First-principles data

cubic Nb4O3N (Pm-3m) was studied in r2SCAN, where its volume equals 11.1 Å³/atom.
Within r2SCAN, rhombohedral Fe6Co (R-3m) is found to have a largest atomic moment of 2.88 μB, a magnetisation of 2.53 T, a size of the spin polarisation at Fermi level of 60 % and a lead of parallel spins over the best other order of 160 meV per magnetic atom.
Within r2SCAN, the (211) surface of RbKBi2O6 (Fm-3m) is found to have a surface energy of 0.85 J/m2.
orthorhombic RbBa2AlTe4 (Pnma) was studied in r2SCAN+rVV10, where its density equals 4.90 g/cm³, its energy above competing phases equals 51 meV/atom and its cohesive energy equals 3.87 eV/atom.
orthorhombic TiVSi4 (F222) was studied in r2SCAN, where its net moment equals 0.00 μB/atom.
B-vanadium pentoxide was studied in r2SCANh, where its net moment equals 0.00 μB/atom.
Cs2PbGe (Ibca) was studied in r2SCAN, where its energy of formation equals -0.33 eV/atom.
The (211) surface of Mg4B6O12Te (I-43m) was studied in r2SCAN, where its surface energy equals 1.11 J/m2.
The (1 0 1) surface plane of orthorhombic BaRu2O4 (Pmmn) was studied in r2SCAN (remark: may be polar), where its surface energy equals 0.98 J/m2.
Within HSE06, hexagonal InAl11O17 (P6_3/mmc) is found to have a net moment of 0.00 μB/atom.
rhombohedral Fe3Ni2 (R-3m) was studied in r2SCAN, where its energy of formation equals -0.01 eV/atom.
trigonal Hf2NbC3 (P-3m1) was studied in linear response in r2SCAN, where its electron-phonon coupling λ equals 0.54.